Simulation summary

x = 1.5 composition of a-SiOₓ modeled by Si44O66, reaction Si-O + H2 → Si-H + H-O of one molecule with one Si-O bond, at one 1.66 Å bond picked for a low transition state, with the attacked Si bonded to 3 O and 1 Si, and the leaving O to 2 Si at an angle of 121° to the bond, with the molecule beside it, before it reacts
functional: r2SCAN+rVV10
remark: the glass is a bond-switching model
attacked-Si Bader charge: 2.30 e
Bader effective charge of the departing O atom: -1.63 e
Bader charge of the molecule's attacking hydrogen: -0.02 e
Bader charge on the transferred H atom: 0.02 e

a-SiCN:H with 21 at.% H (modeled as Si46N32C26H28), reaction Si-N + H2 → Si-H + H-N of one molecule with one Si-N bond, in the product state for one representative 1.79 Å Si–N bond, attacked Si initially coordinated by 4 N, leaving N by 3 Si at 115° and 124° to that bond
functional: r2SCAN+rVV10
remark: the glass is a bond-switching model
attacked-Si Bader charge: 2.95 e
Bader effective charge of the departing N atom: -1.94 e
Bader charge of the molecule's attacking hydrogen: -0.68 e
Bader charge on the transferred H atom: 0.40 e

hydrogenated amorphous silicon, with 10% H (modelled as H12Si108), reaction Si-Si + H2S → Si-SH + H-Si of one molecule with one Si-Si bond, at one 2.29 Å bond picked as typical, with the attacked Si bonded to 1 H and 3 Si, and the leaving Si to 4 Si at angles of 103°, 113° and 123° to the bond, with the molecule beside it, before it reacts
functional: r2SCAN+rVV10
remark: a learned potential made the glass
attacked-Si Bader charge: 0.39 e
Bader effective charge of the departing Si atom: -0.06 e
partial charge (Bader) on the molecule's S: 0.09 e
Bader charge on the transferred H atom: -0.05 e

vitreous Si4O5N2, reaction Si-N + HCl → Si-Cl + H-N of one molecule with one Si-N bond, post-reaction structure for one scissile bond (1.62 Å, chosen for a low TS), attacked Si center bound to 4 N, leaving-group N to 2 Si at 142° to the scissile bond
functional: r2SCAN+rVV10
remark: a learned potential made the glass; the attacked bond doesn't fully break
attacked-Si Bader charge: 3.07 e
Bader effective charge of the departing N atom: -1.96 e
partial charge (Bader) on the molecule's Cl: -0.75 e
Bader charge on the transferred H atom: 0.44 e

amorphous SiOCN with 11% H (modelled as Si40O40N18C10H14), reaction Si-O + H2S → Si-SH + H-O of one molecule with one Si-O bond, at one 1.66 Å bond picked as typical, with the attacked Si bonded to 2 O, 1 N and 1 C, and the leaving O to 2 Si at an angle of 120° to the bond, in the product
functional: r2SCAN+rVV10
remark: the glass is a bond-switching model; the attacked bond doesn't fully break
attacked-Si Bader charge: 2.95 e
Bader effective charge of the departing O atom: -1.53 e
partial charge (Bader) on the molecule's S: -0.59 e
Bader charge on the transferred H atom: 0.67 e

amorphous HfSiO4, reaction Si-O + NH3 → Si-NH2 + H-O of one molecule with one Si-O bond, at one 1.62 Å bond picked as typical, with the attacked Si bonded to 4 O, and the leaving O to 2 Si at an angle of 138° to the bond, with the molecule beside it, before it reacts
functional: r2SCAN+rVV10
remark: a learned potential made the glass; other bonds change too
attacked-Si Bader charge: 3.26 e
Bader effective charge of the departing O atom: -1.63 e
partial charge (Bader) on the molecule's N: -1.36 e
Bader charge on the transferred H atom: 0.46 e

hybrid organosilica glass (SiCOH) with CH2 substituted for one in four bridging oxygens (simulation cell Si32C16O48H32), reaction Si-O + CH3OH → Si-OCH3 + H-O of one molecule with one Si-O bond, host alone without the guest molecule, one representative 1.62 Å bond in a 128° Si–O–Si linkage, with 4 O ligands on the Si to be attacked and 2 Si on the leaving O
functional: r2SCAN+rVV10
remark: the glass is a bond-switching model
attacked-Si Bader charge: 3.27 e
Bader effective charge of the departing O atom: -1.64 e

amorphous porous organosilicate (SiCOH) with a 2:3 molar ratio of methyl groups to silicon (Si27C18O45H54 structural model), reaction Si-O + H2S → Si-SH + H-O of one molecule with one Si-O bond, in the transition state, for a 1.63 Å bond chosen as representative, where the Si under attack is bound to 3 O and 1 C and the departing O to 2 Si at 143° to the bond
functional: r2SCAN+rVV10
remark: the glass is a bond-switching model
attacked-Si Bader charge: 2.99 e
Bader effective charge of the departing O atom: -1.51 e
partial charge (Bader) on the molecule's S: -0.56 e
Bader charge on the transferred H atom: 0.64 e

amorphous La2Si2O7, reaction Si-O + NH3 → Si-NH2 + H-O of one molecule with one Si-O bond, at one 1.62 Å bond picked for a low transition state, with the attacked Si bonded to 4 O, and the leaving O to 1 Si and 2 La at angles of 85° and 125° to the bond, before the molecule comes
functional: r2SCAN+rVV10
remark: a learned potential made the glass
attacked-Si Bader charge: 3.20 e
Bader effective charge of the departing O atom: -1.56 e

fluorinated silicate glass (SiOF) containing 7 at.% F (Si36F8O68 cell), reaction Si-O + H2S → Si-SH + H-O of one molecule with one Si-O bond, before the molecule arrives, at one 1.63 Å bond selected for its low-energy transition state, attacked Si coordinated to 4 O, leaving O to 2 Si at 132° to that bond
functional: r2SCAN+rVV10
remark: the glass is a bond-switching model
attacked-Si Bader charge: 3.28 e
Bader effective charge of the departing O atom: -1.62 e

amorphous SiO2 (OH/Si = 1/6, modeled as Si36O75H6), reaction Si-O + CH3OH → Si-OCH3 + H-O of one molecule with one Si-O bond, at the saddle point for breaking one 1.63 Å bond between the attacked Si (bonded to 4 O) and the leaving O (bonded to 2 Si, bond angle 138°), selected for its low transition state
functional: r2SCAN+rVV10
remark: the glass is a bond-switching model
attacked-Si Bader charge: 3.26 e
Bader effective charge of the departing O atom: -1.55 e
partial charge (Bader) on the molecule's O: -1.34 e
Bader charge on the transferred H atom: 0.66 e

amorphous Si52N56H16 (a model of Si-rich SiN:H at 13 at.% H concentration), reaction Si-H + HBr → Si-Br + H2 of one molecule with one Si-H bond, at one 1.48 Å bond picked for a low transition state, with the attacked Si bonded to 1 H and 3 N, and the leaving H to 1 Si, with the molecule beside it, before it reacts
functional: r2SCAN+rVV10
remark: the glass is a bond-switching model
attacked-Si Bader charge: 2.98 e
Bader effective charge of the departing H atom: -0.67 e
partial charge (Bader) on the molecule's Br: -0.27 e
Bader charge on the transferred H atom: 0.20 e

amorphous SiO2 (densified), reaction Si-O + H2 → Si-H + H-O of one molecule with one Si-O bond, at one typical 1.63 Å bond of the attacked SiO4 unit, leaving O shared by 2 Si with a bond angle of 131°, product-state values
functional: r2SCAN+rVV10
remark: the glass is a bond-switching model
attacked-Si Bader charge: 3.12 e
Bader effective charge of the departing O atom: -1.50 e
Bader charge of the molecule's attacking hydrogen: -0.65 e
Bader charge on the transferred H atom: 0.68 e

amorphous carbon-doped silicon oxide (SiCOH) with a methyl/Si molar ratio of one third (represented by Si30C10O55H30), reaction Si-O + HBr → Si-Br + H-O of one molecule with one Si-O bond, at one 1.63 Å bond picked for a low product, with the attacked Si bonded to 3 O and 1 C, and the leaving O to 2 Si at an angle of 151° to the bond, with the molecule beside it, before it reacts
functional: r2SCAN+rVV10
remark: the glass is a bond-switching model
attacked-Si Bader charge: 3.14 e
Bader effective charge of the departing O atom: -1.64 e
partial charge (Bader) on the molecule's Br: -0.20 e
Bader charge on the transferred H atom: 0.21 e

vitreous Al2SiO5, reaction Si-O + H2 → Si-H + H-O of one molecule with one Si-O bond, representative Si–O bond of 1.64 Å, attacked Si 4-coordinated by O, leaving O bonded to 1 Si and 2 Al at 128° and 132° to the bond, reactant complex with the molecule alongside
functional: r2SCAN+rVV10
remark: a learned potential made the glass
attacked-Si Bader charge: 3.22 e
Bader effective charge of the departing O atom: -1.66 e
Bader charge of the molecule's attacking hydrogen: 0.04 e
Bader charge on the transferred H atom: -0.04 e

vitreous CaMgSi2O6, reaction Si-O + NH3 → Si-NH2 + H-O of one molecule with one Si-O bond, representative Si–O bond of 1.68 Å, attacked Si 4-coordinated by O, leaving O bonded to 2 Si and 1 Ca at 89° and 124° to the bond, reactant complex with the molecule alongside
functional: r2SCAN+rVV10
remark: a learned potential made the glass; other bonds change too
attacked-Si Bader charge: 3.21 e
Bader effective charge of the departing O atom: -1.66 e
partial charge (Bader) on the molecule's N: -1.28 e
Bader charge on the transferred H atom: 0.46 e

amorphous organosilicate dielectric (SiCOH) containing one -CH3 group per silicon atom (simulated as Si22C22O33H66), reaction Si-CH3 + HBr → Si-Br + CH4 of one molecule with one Si-CH3 bond, at one 1.85 Å bond picked for a low product, with the attacked Si bonded to 2 O and 2 C, and the leaving C to 3 H and 1 Si at angles of 111°, 111° and 112° to the bond, before the molecule comes
functional: r2SCAN+rVV10
remark: the glass is a bond-switching model
attacked-Si Bader charge: 3.04 e
Bader effective charge of the departing C atom: -0.73 e

hydrogenated amorphous silicon carbide (SiC:H) with 42% H (modelled as Si40C44H60), reaction Si-Si + H2S → Si-SH + H-Si of one molecule with one Si-Si bond, at one 2.4 Å bond picked for a low transition state, with the attacked Si bonded to 3 C and 1 Si, and the leaving Si to 3 C and 1 Si at angles of 96°, 101° and 118° to the bond, in the product
functional: r2SCAN+rVV10
remark: the glass is a bond-switching model; other bonds change too
attacked-Si Bader charge: 2.69 e
Bader effective charge of the departing Si atom: 2.70 e
partial charge (Bader) on the molecule's S: -0.56 e
Bader charge on the transferred H atom: -0.75 e